Computed values

When a shorted SrRuO3(001)/BaTiO3(001)/SrRuO3(001) MFM stack (tetragonal P4mm ferroelectric, SrO electrode termination) (21 cation planes thick, ending in TiO2, cubic perovskite SrRuO3 strained to fit the film, abrupt single-domain model, at the interface that the polarization points toward) is calculated with r²SCAN+rVV10 (remark: not checked against measurements), the areal density of Ti(film)–Sr(electrode) contacts is 25.4 per nm², the d_min(Ti_film–Sr_electrode) is 3.40 angstrom, the avg. contact length, film Ti to electrode Sr is 3.40 angstrom, the areal density of Ba(film)–Sr(electrode) contacts is 6.4 per nm², the d_min(Ba_film–Sr_electrode) is 3.97 angstrom and the avg. contact length, film Ba to electrode Sr is 3.97 angstrom. When a Si atom (in a molecule with no bond to the surface; bonded to 2 H and 2 N) of intact adsorbed SiH2(NEt2)2 on non-crystalline SiO2 carrying 4.1 Si-CH3 terminations per nm² of surface (surface coverage 0.69 nm⁻²) is calculated with r²SCAN+rVV10 (remark: one small patch, and a learned potential made the glass), the r(Si-H) is 1.49 angstrom, the min. Si-N bond distance is 1.71 angstrom, the longest Si-N bond distance is 1.72 angstrom and the vertical offset Δz from the highest non-H atom of the pre-adsorption surface is 2.0 angstrom. When CH3CH2CH2CH3 adsorbed on the Mo(110) surface is calculated with detailed balance with unit sticking on rev-vdW-DF2 (remark: this method missed its lab check on binding energies), the log₁₀ of the desorption rate coefficient in s⁻¹ at 200 °C is 10.6, the log₁₀ of the desorption rate coefficient in s⁻¹ at 300 °C is 11.4 and the log₁₀ of the desorption rate coefficient in s⁻¹ at 400 °C is 12.0. When I-adsorbed Cu(110) (θ = 1.4 I/nm², initially adsorbate-free surface) (0.72 nm² slab cell) is calculated with r²SCAN+rVV10 (remark: from a provisional projection), the mean ICOHP per I–Cu bond, added I with 4 Cu neighbours is -0.82 eV and the mean I-Cu bond order (ICOBI) for added I bonded to 4 Cu is 0.14. When wurtzite ZnS with 25% Cd on the cation sublattice (σ = 0, single SQS configuration, Zn36Cd12S48) is calculated with LDA (remark: not checked against measurements), the open-circuit LA velocity along c, vL^D is 5.63 km/s. We ran r2SCAN on a C dopant on a N site next to an interstitial H atom in orthorhombic N2 O1 Si2 in Cmc2_1 (defect charge 0, C1 point symmetry) and found that its H–C bond length at the defect is 1.104 angstrom and its total magnetic moment (spin contribution) is 0 μB. When MoO2Cl2 adsorbed on a full inhibitor layer of pinacolborane (bound by HBpin + H* → BC6H12O2* + H2; 1.7 per nm²) on NH2/NH-terminated amorphous Si3N4 (4.3 NH2/nm², 4.3 NH/nm²) (in-plane cell area 1.16 nm²) is calculated with optB88-vdW//r²SCAN+rVV10 (remark: not checked against measurements; one patch of a glass that a learned potential made; the slab has a lower form), the ΔE_ads for the molecularly adsorbed state (negative = stable) is -0.88 eV. When a P monovacancy in In1 P1 (charge +2, spin 1/2, about C3v symmetry, nucleus: P with 4 In at 2.51 to 2.59 Å, 2.51 Å from the atom with the most spin, mean of 3 alike) is calculated with HSE06 (remark: this charge is never the stable one; the isotropic part lacks core polarization), the isotropic ³¹P hyperfine coupling constant is 6.40 MHz and the b(³¹P) (A∥ = a + 2b) is 6.36 MHz. When gaseous CdO⁻ (doublet, anion of: cadmium monoxide) is calculated with ωB97X-D3(BJ), the Cd Hirshfeld charge is -0.30 e, the O Hirshfeld charge is -0.70 e, the Hirshfeld spin population on the Cd atom is 0.36 and the Hirshfeld spin population on the O atom is 0.64. We ran HSE06 + one-dimensional multiphonon theory on a Cd dopant on a Si site in 4H-SiC (at the h site of Si, total magnetic moment 2 μ_B for q = 0 and 1 μ_B for q = -1) (remark: the carrier changes its orbital on the way; from an extrapolated curve; other routes probably dominate; such values missed their lab check badly, and real capture can be far faster) and found that its hole capture cross section by direct multiphonon emission at 300 K for the defect in charge state -1 is 3.3e-16 cm², its hole capture cross section by direct multiphonon emission at 150 K for the defect in charge state -1 is 4.1e-16 cm², its hole capture cross section by direct multiphonon emission at 450 K for the defect in charge state -1 is 4.2e-16 cm², its hole capture coefficient Cp at 300 K by direct multiphonon capture, initial charge state -1 is 3e-09 cm³/s and its activation energy of the hole capture cross section near 300 K for charge state -1 is 0.01 eV. We ran r2SCAN on F interstitial defect in a low-density amorphous InGaZnO4 network (4.75 g cm⁻³) (fluoride site at q = -1, bond lengths F–Zn 1.95 Å and F–In 2.25 Å, EF at the CBM, referenced to ½F2) (remark: a learned potential made the glass; not checked against measurements; one site in one model) and found that its formation energy in charge state -1 is -3.05 eV. We ran DD-PBE0 on r²SCAN geometries on an Sr atom dissolved interstitially in amorphous Al2O3 (defect charge 0, energetically preferred site of each cell, arithmetic mean over cells) (remark: not checked against measurements; a learned potential made the glass; the glass settled further in some cells; charge or spin leaves the guest in some cells) and found that its formation energy with μ_Sr set to the energy of an isolated Sr atom is -1.11 eV. We ran RPBE//rev-vdW-DF2 on NH3/RuSi(110), CsCl-type, Ru/Si-terminated surface (slab cell with a surface area of 0.97 nm²) (remark: not checked against measurements) and found that its average chemisorption or physisorption energy per adsorbate at 1.0 per nm², negative if bound is -0.51 eV, its average chemisorption or physisorption energy per adsorbate at 2.1 per nm², negative if bound is -0.42 eV, its average chemisorption or physisorption energy per adsorbate at 3.1 per nm², negative if bound is -0.34 eV, its average chemisorption or physisorption energy per adsorbate at 4.1 per nm², negative if bound is -0.28 eV, its average chemisorption or physisorption energy per adsorbate at 5.1 per nm², negative if bound is -0.15 eV and its average chemisorption or physisorption energy per adsorbate at 6.2 per nm², negative if bound is -0.05 eV. We ran PBE0-D3(BJ)//ωB97X-D3(BJ) on the gas-phase dissociative ionization e⁻ + GaMe(OSiMe3) → Ga(OSiMe3) + CH3⁺ + 2 e⁻ (remark: not checked against measurements) and found that its 0 K thermochemical limit for the reaction is 10.83 eV. We ran harmonic transition-state theory on r²SCAN+rVV10//rev-vdW-DF2 on the reaction Sc(Cp)* → Sc(cyclo[CCHCHCHCH])* + H* on Al/Sc-terminated Al3Sc(111) (remark: the same calculation in rev-vdW-DF2 missed its lab check on barriers) and found that its decadic logarithm of the forward rate coefficient in s⁻¹ at 200 °C is 1.0, its decadic logarithm of the forward rate coefficient in s⁻¹ at 300 °C is 3.0, its decadic logarithm of the forward rate coefficient in s⁻¹ at 400 °C is 4.5 and its log10 of the site-normalized backward rate constant in s⁻¹ at unit coverages, 300 °C is 4.0. When the reaction [C4H10O3Si]H* + HfCp(NMe2)3 → [C4H10O3Si]Hf(C5H5)(NMe2)2* + HNMe2 (HfCp(NMe2)3 = (cyclopentadienyl)tris(dimethylamido)hafnium) at a full inhibitor layer of butyltrihydroxysilane (bound by Si(nBu)(OH)3 + OH* → SiC4H11O3* + H2O; 4.2 per nm²), less one molecule per cell, on OH-terminated amorphous HfO2 (6.7 OH nm⁻²) (A = 1.19 nm², P = 10 Pa) is calculated with transition-state theory on rev-vdW-DF2//r²SCAN+rVV10 (remark: not checked against measurements; an unconfirmed saddle; one patch of a glass that a learned potential made; the reference layer relaxed to a lower form; with estimated vibrations), the Arrhenius activation energy at 250 °C, relative to the adsorbed state is 0.12 eV, the log10(k/s⁻¹) from the adsorbed state at 250 °C is 9.8, the log10 of the backward rate constant (s⁻¹) at 250 °C is 9.6 and the log10 of the reactive uptake coefficient at 250 °C is -3.0. When Si–Si bond scission by OH⁻ in water for the silicon model cluster SiF3–SiH3 (3 additional explicit water molecules, 1 M etchant, associative pathway, not the lowest path found) is calculated with r²SCAN-D4/SMD//B3LYP-D4 (remark: this method missed its lab check; rough, as a constrained structure stands in for a saddle), the free energy of activation ΔG_act (25 °C, max. rise from reactants or any prior minimum) is 75.4 kJ/mol. We ran scalar-relativistic PBE0 on an isolated neutral Y–Au atom pair (lowest electronic state found, head-on collision, vs. center-of-mass energy) (remark: not checked against measurements) and found that its closest-approach distance at 1 eV is 1.969 angstrom, its closest-approach distance at 3 eV is 1.880 angstrom, its closest-approach distance at 10 eV is 1.695 angstrom, its closest-approach distance at 30 eV is 1.467 angstrom, its closest-approach distance at 100 eV is 1.198 angstrom and its closest-approach distance at 300 eV is 0.962 angstrom. We ran HSE06 on adsorbed Ag atom (Ag_ad) on free-standing monolayer 1T-SnS2 (remark: such sites, shapes and spins missed their lab check) and found that its net spin polarization N_↑ − N_↓ in the +1 charge state is 0.0 μB, its nearest-neighbor Ag–S distance in charge state +1 is 2.60 angstrom, its out-of-plane height of Ag above the monolayer's outer atomic plane in the +1 charge state is 1.57 angstrom, its Bader charge of the Ag atom in charge state +1 is 0.58 e, its net spin polarization N_↑ − N_↓ in the 0 charge state is 1 μB and its nearest-neighbor Ag–S distance in charge state 0 is 2.58 angstrom. We ran DD-r²SCAN on a Ga dopant on a Sn site in rutile SnO2 in P4_2/mnm (ground-state structure at each charge state q) (remark: not checked against measurements) and found that its Ω_rel for q = +1 with EF at the valence-band maximum is -1.7 Å3 and its ΔV_rel (q = +1, EF = EC) is 6.9 Å3. When an In atom (bonded to 5 O; 3.00 Å from the defect) at an O vacancy (charge 0; the missing O was bonded to 3 In and 1 Zn; nearest metals In at 1.7 Å, Zn at 1.8 Å, In at 2.2 Å, In at 3.0 Å and In at 3.3 Å) in a-InZnO (In:Zn = 2:1) is calculated with LAK on r²SCAN geometries (remark: such values missed their lab check, which had only other elements; a learned potential made the glass; it may ionize in a larger cell), the ¹¹⁵In NMR quadrupolar coupling parameter C_Q is -330 MHz. When the gas-phase dissociation GeEt2Cl2 → GeEt2Cl + Cl is calculated with B2GP-PLYP-D3(BJ)//ωB97X-D3(BJ) (remark: not checked against measurements), the energy required to break the bond at T = 0 K is 4.29 eV. When an Al atom (bonded to 2 C and Cl, and to O of the surface) of intact adsorbed AlMe2Cl on amorphous Al2O3 with a surface OH density of 7.2 nm⁻² (surface coverage 0.90 nm⁻²) is calculated with HSE06 ΔSCF on r²SCAN+rVV10 geometries (remark: its lab check passed, but had no case like this; one small patch, and a learned potential made the glass; the surface is metastable, as it has a lower form; a bond of the surface opens), the XPS chemical shift of Al 2p3/2 from the substrate component is -0.74 eV. We ran optB88-vdW//rev-vdW-DF2 on orthorhombic WF6 (remark: not checked against measurements; has imaginary modes) and found that its heat of formation at 298 K from solid tungsten and F2 gas at 1 bar, with harmonic phonons is -2.825 eV atom⁻¹. We ran rev-vdW-DF2 on the formation of SiCl3* and dmap* from SiCl3OCH(CH2N(CH3)2)(CH3)* on the Ni-terminated (100) facet of δ-Ni2Si (indexed with b < a < c) (dmap: 1-dimethylamino-2-propoxide) (remark: not checked against measurements) and found that its reaction energy at infinite separation of the adsorbed species is -0.79 eV. We ran RPBE//rev-vdW-DF2 on the reaction SiI2OCH(CH3)2* → CH3CH(CH3)O* + SiI2* on Si-terminated C54-TiSi2(111) (remark: not checked against measurements) and found that its reaction energy at infinite separation of the adsorbed species is 0.24 eV. When a B dopant on a Ga site next to a Ga monovacancy in Ga1 N1 (total magnetic moment 1 μB for q = +2 and 0 μB for q = +1, metastable configuration at q = +1) is calculated with r2SCAN (remark: the same atoms are lower as another defect; the spin is unsure; may be a broken-symmetry spin state; one charge would lose its carrier to a band), the generalized coordinate change ΔQ, charge states +2/+1 is 1.77 amu^½ Å and the max. atomic displacement, +2/+1 is 0.20 angstrom. When the 180° domain wall on the (10-10) plane in wurtzite AlN (IDB* (zigzag) inversion domain wall, biaxial strain +5% normal to the polar axis) is calculated with r2SCAN (remark: not checked against measurements), the γDW is 189.1 mJ/m², the domain-wall sideways-motion barrier per unit area (entire wall advancing one step) is 304.6 mJ/m² and the ΔP across the domain wall is 223.0 μC/cm2. We ran r²SCAN+rVV10 on a polar o-phase (Pca21) ZrO2 (011) film with 6 layers of metal ions and vacuum on both sides (c as polar axis, positive polar surface functionalized with OH⁻ and negative one with H⁺, areal density 1 per 38 Å² each) (remark: not checked against measurements) and found that its d_1,2 (cation layers numbered from the P+ surface) is 1.387 angstrom, its d_2,3 (cation layers numbered from the P+ surface) is 2.001 angstrom, its d_3,4 (cation layers numbered from the P+ surface) is 1.720 angstrom, its d_4,5 (cation layers numbered from the P+ surface) is 1.904 angstrom and its d_5,6 (cation layers numbered from the P+ surface) is 1.607 angstrom. We ran dielectric-dependent range-separated hybrid r²SCAN on Re_Zr in freestanding 1L ZrNCl (β phase) (remark: a further charge may be stable; a charge is only barely stable) and found that its stable charge state at midgap Fermi level is 1 e, its stable charge state, max. is 2 e and its most negative thermodynamically stable charge is -2 e. We ran transition-state theory on RPBE//r²SCAN+rVV10 on the etch step (*Ge)2(*GeH)SiH + HF(g) → (*Ge)2SiHF + *GeH2 (HF breaking the Si-Ge dimer bond) on Si0.5Ge0.5(100)-(2×1), with one H on each dimer atom (1.22 nm² cell, Si site starting with one 1.49 Å bond to H and 2.38, 2.39 and 2.44 Å bonds to Ge) (remark: r2SCAN+rVV10 missed its lab check on barriers; one random arrangement of the alloy) and found that its log10 of the reaction rate per free site (s⁻¹) from the gas at 1 Torr and 25 °C is -20.5, its log10 of the reaction rate per free site (s⁻¹) from the gas at 1 Torr and 250 °C is -10.2 and its log10 of the reaction rate per free site (s⁻¹) from the gas at 1 Torr and 600 °C is -4.7. We ran r²SCAN-D4/SMD//B3LYP-D4 on the reaction H2O2 + Si2H6 → SiH3(OOH) + SiH4 in aqueous solution (solutes in molecular (undissociated) form, 1 M in pure water, implicit solvation only) (remark: checked against only a few measurements) and found that its reaction Gibbs energy ΔrG at 25 °C is -58.6 kJ/mol.